When the (101) surface of Sc5Pt4Zn (space group P4/mmm) (13.0 Å film) is calculated with r²SCAN, the DOS near EF (about ±0.2 eV) is 0.584 states/eV per atom.
When a (100) surface slab of Pt2Pd3Zn2 (film thickness ~13 Å, plane indexed on the ordered lattice, Cu replacing the outermost Pd atoms) is calculated with r²SCAN, the DOS near EF (about ±0.2 eV) is 0.496 states/eV per atom.
We ran LDA+U on PuCl3 (space group P63/m) (remark: doubtful) and found that its DOS near EF (about ±0.2 eV) is 1.055 states/eV per atom and its electron spin polarization in an energy window around EF is 100 %.
We ran HISS on a (10-11) slab of FeNi6 (space group R-3) (4.1 Å slab) and found that its DOS near EF (about ±0.2 eV) is 0.294 states/eV per atom and its maximum local spin moment is 3.348 μ_B.
When TaWS3Se (space group Cm) is calculated with r²SCAN+SOC, the DOS near EF (about ±0.2 eV) is 0.433 states/eV per atom.
We ran r²SCAN on a (111) slab of CuSn2 (space group Fm-3m) (7.4 Å slab) (remark: doubtful) and found that its DOS near EF (about ±0.2 eV) is 0.356 states/eV per atom.
When a (110) slab of Y2PdGa (space group Fm-3m) (9.9 Å slab) is calculated with r²SCAN, the DOS near EF (about ±0.2 eV) is 0.476 states/eV per atom.
When a (001) surface slab of Ir6NiGa5 (roughly 13 Å in thickness, a {110} face of the cubic parent, outermost gallium substituted with cadmium) is calculated with HSE, the DOS near EF (about ±0.2 eV) is 0.244 states/eV per atom, the electron spin polarization in an energy window around EF is -1.75 % and the maximum local spin moment is 1.370 μ_B.
We ran DFT-LDA on a (110) slab of RuRh2Pt (space group P4mm) (7.6 Å slab) and found that its DOS near EF (about ±0.2 eV) is 1.553 states/eV per atom.
We ran DFT-LDA on a (100) slab of YNiP2 (space group I-4m2) (3.8 Å slab) and found that its DOS near EF (about ±0.2 eV) is 0.443 states/eV per atom.
We ran r²SCAN+SOC on the (101) surface of AuCu8 (space group I4/mmm) (9.9 Å film) and found that its DOS near EF (about ±0.2 eV) is 0.319 states/eV per atom.
When a (10-10) slab of LaY2ScIn4 (space group R-3m) (7.6 Å slab) is calculated with HSE, the DOS near EF (about ±0.2 eV) is 0.426 states/eV per atom.